Computed values

Ru(EtCp)2 adsorbed on bare NiSi(010), in the setting Pnma, whose b is the shortest axis, molecularly adsorbed at 0.44 per nm²
functional: rev-vdW-DF2
remark: partly dissociated, with a bond stretched by over 18%; the thin slab distorts; the surface is metastable, as it has a lower form
minimum Ru-Si distance between adsorbate Ru and surface Si: 2.35 Å